Q: What does r2SCAN+rVV10 give for orthorhombic La$_7$P$_5$S (space group Cmcm)?
A: The formation energy from the elements is -1.74 eV/atom.

Task: estimate the HSE06 result for a random substitutional alloy of Pb$_{0.756}$Sn$_{0.244}$Se (space group Fm-3m).
Answer: calculated VBM–CBM gap 0.41 eV

Q: What does r2SCAN+rVV10 give for a Bi(0001) coating on OsB$_2$(110)?
A: The min(W$_{sep}$, 2γ_metal) is 0.72 J/m^2.

Task: estimate the r²SCAN result for VRuAs (space group Pnma).
Answer: Néel temperature T$_N$ 351 K and mean-field transition temperature T$_{MF}$ 593 K

Task: estimate the r2SCAN+rVV10 shifted to the HSE06 gap result for Hg(PF6)I (space group P1).
Answer: Abbe's number 10

Q: What does r²SCAN give for tetragonal TiMoNi$_{14}$ (space group P4/mmm)?
A: The plasma frequency ω$_p$ is 2.60 eV, the root mean square (RMS) electron velocity on the Fermi surface is 1.82 ×10⁵ m/s, the ρ$_{0λ}$ product is 17.4 ×10⁻¹⁶ Ω m², the min. plasma freq. is 1.72 eV, the largest principal plasma frequency is 2.94 eV and the ρλ product along the best axis is 14.2 ×10⁻¹⁶ Ω m².

Q: What does HSE06+SOC give for Sr3GeO (space group Pnma)?
A: The Seebeck coefficient S$_a$ of the undoped material at 900 K is 9 μV K⁻¹ and the intrinsic S$_{cc}$(900 K) is 41 μV K⁻¹.

Task: estimate the r²SCAN result for trigonal MoCr$_3$Ga$_2$C$_2$ (space group P3m1).
Answer: Curie temperature 427 K, T$_{CW}$ -28 K, magnon stiffness constant D 440 meV Å² and exchange stiffness coefficient 3.0 pJ/m

Task: estimate the r2SCAN with HSE06 band edges result for Ta$_{\mathrm{Nb}}$ in Wadsley–Roth Nb$_9$O$_{21}$(PO$_4$) (space group I-4) (2a (0, 0, 0), allowed μ$_i$ giving the lowest defect ΔH$_f$) (remark: By its imaginary polar vibration the perfect crystal would distort at 0 K, and these numbers are for the undistorted form).
Answer: defect formation energy at mid-gap -0.10 eV

Task: estimate the r2SCAN+rVV10 result for rhombohedral LiBa$_2$Pt (space group R3m).
Answer: volume per atom 36.3 A^3/atom

Q: What does HSE06+SOC give for trigonal copper gallium telluride (CuGaTe$_2$) (space group P3m1)?
A: The undoped electrical conductivity over relaxation time at 300 K is 5.5 ×10¹⁸ per Ω m s, the undoped electrical conductivity over relaxation time at 600 K is 8.9 ×10¹⁸ per Ω m s and the undoped electrical conductivity over relaxation time at 900 K is 13 ×10¹⁸ per Ω m s.

Task: estimate the HSE06 result for tetragonal Sr$_2$CoTiO$_6$ (space group P4/mmm).
Answer: largest absolute integrated magnetization in any Co atomic sphere 2.63 μB and largest absolute integrated magnetization in any O atomic sphere 0.11 μB

Task: estimate the HSE06+SOC result for monoclinic Ag$_2$ZnIn$_2$S$_5$ (space group Cm).
Answer: relaxation-time-normalized electrical conductivity of the undoped crystal along its most conductive axis at 600 K 3.7e-05 ×10¹⁸ per Ω m s, intrinsic conductivity per relaxation time σ/τ at 600 K along the second most conductive axis 2.4e-05 ×10¹⁸ per Ω m s and undoped electrical conductivity over relaxation time along the third principal axis at 600 K 2.2e-05 ×10¹⁸ per Ω m s

Task: estimate the r²SCAN result for orthorhombic KVO$_2$(SO$_4$) (space group P2$_1$2$_1$2$_1$) (T = 300 K).
Answer: heat-capacity-weighted mean anharmonic linewidth relative to frequency (%) 3.8

Task: estimate the r2SCAN+SOC result for orthorhombic Sc$_2$TiCo$_3$ (space group Cmmm).
Answer: local orbital moment on Sc for spin quantisation along the c axis -0.009 μB, local orbital moment on Ti for spin quantisation along the c axis -0.016 μB, m$_L$(Sc) with spins along the a direction -0.009 μB and m$_L$(Ti) with spins along the a direction -0.016 μB

Task: estimate the r²SCAN result for a nearest-neighbor V$_{\mathrm{N}}$–C$_{\mathrm{N}}$ pair in h-boron nitride (remark: C_N–v_N(-1) is lower with its parts further apart).
Answer: E(2-/-) - E$_{VBM}$ 4.78 eV